## AgNiPtO4 (space group #74)
r2SCAN+U results
E_f: -0.74 eV per atom

## Zr2BS (space group #166)
DFT (r2SCAN) results
E_f: -1.36 eV per atom

## Ni3Mn2Cr(PO4)6 (space group #1)
r2SCAN+U results
E_f: -2.03 eV per atom

## La3Co4Si4 (space group #71)
DFT (r2SCAN) results
E_f: -0.54 eV per atom

## Ca6Cu2Sn (space group Immm)
DFT (r2SCAN) results
E_f: -0.27 eV per atom

## Fe2AsI8 (space group #8)
r2SCAN+U+rVV10 results
E_f: -0.22 eV per atom

## CrMn5Ru2 (space group #5)
DFT (r2SCAN) results
E_f: -0.11 eV per atom

## BaNiCuGa (space group #160)
DFT (r2SCAN) results
E_f: -0.27 eV per atom